When the W((CH3)3CN)2(N(CH3)2)2/purge/(CH3)3CNH2/purge sequence for thermal ALD of W on W(110) (doses: 10 Pa for 2 s then 100 Pa for 10 s, with 5 s purges) is calculated with a mean-field microkinetic model on r²SCAN+rVV10//rev-vdW-DF2 (worse than guessing on published processes) (remark: this model missed its lab check; the model has no sink for the precursor's carbon, so any that stays limits growth; no growth of W, with solid WC favoured; that may be false, as this functional puts deposition too far uphill), the net W growth per cycle (200 °C) is 0.00 atoms/nm², the net W growth per cycle (300 °C) is 0.00 atoms/nm² and the net W growth per cycle (400 °C) is 0.00 atoms/nm².

When the platinum interstitial in N5Ta4 [#87] is calculated with PBEsol on r²SCAN geometries (remark: not checked against measurements), the solution energy (against bulk Pt) is 4.46 eV.

We ran rev-vdW-DF2 on the band of the bend of OH bonded to Hf and Si (one mode per cell) at the reacting site before the step O-HfCl3* + HCOOH → O-HfCl2(O2CH)* + HCl (earlier: HfCl4 binds at O-H and loses Cl as HCl) on (101) surface of α-cristobalite SiO2 with 4.9 Q³ silanols/nm² (1.6 nm² supercell) (remark: such values missed their lab check in r2SCAN+rVV10) and found that its harmonic wavenumber is 1124 cm-1.

When Zr diffusion along the coincidence interface of Mo(001) with TiN(001) (8:9 heterointerface supercell, azimuthal angle 45°, misfit strain of -0.7% and -0.7% accommodated in TiN) is calculated with PBEsol (remark: the same calculation in r2SCAN missed its lab check; an idealized interface), the activation energy including any defect formation (along [010]) is 3.27 eV, the activation energy including any defect formation (along [-100]) is 3.27 eV, the activation energy in the easiest direction minus the bulk's is -0.91 eV and the activation energy in the easiest direction minus the bulk's, plus the segregation energy is -2.38 eV.

When the reaction Ca-O + HF → Ca-F + H-O of one molecule with one Ca-O bond in amorphous CaMgSi2O6 (at one 2.45 Å bond picked for a low product, with the attacked Ca bonded to 5 O, and the leaving O to 1 Si, 1 Mg and 1 Ca at angles of 98° and 137° to the bond) is calculated with PBE0-D3(BJ) on r²SCAN+rVV10 geometries (remark: a learned potential made the glass; the molecule falls apart with no barrier), the calculated gap of the cell at Γ (in the product) is 6.52 eV.

When Hf0.5Zr0.5O2 (polar orthorhombic, No. 29) doped with Sc on 3.12% of cation sites and F on 1.56% of anion sites (zero stress, one Zr16Hf15ScO63F special quasirandom structure (SQS)) is calculated with HSE06 (remark: not checked against measurements), the Hill bulk modulus is 213 GPa and the Hill shear modulus is 113 GPa.

When the aq. reaction producing Si(OH)4 + Si2H6 from H2O + Si(OH)3(SiH2SiH3) (1 mol dm⁻³ in pure water, undissociated forms, no explicit solvent) is calculated with LC-ωPBE-D3(BJ)/SMD//B3LYP-D4 (remark: checked against only a few measurements), the Gibbs energy of reaction at 25 °C is -112.6 kJ/mol.

When an As dangling bond (backed by two Ga) near the interface of Al2O3 on As-terminated GaAs(001) (0.7 Å into the GaAs from interface 1, the upper As-terminated (001) face of GaAs against Al2O3, total charge 0, reaction: among the atoms of As• + NH3, a step that breaks As-As, Al-N and N-H and forms As-N, As-H and Al-N) is calculated with LC-ωPBE (remark: one path at one site in one model; a more direct path may be much lower; the dangling bond's spin starts on another atom; more than one step, with one saddle converged; not checked against measurements), the forward barrier is 2.91 eV and the reverse barrier is 2.14 eV.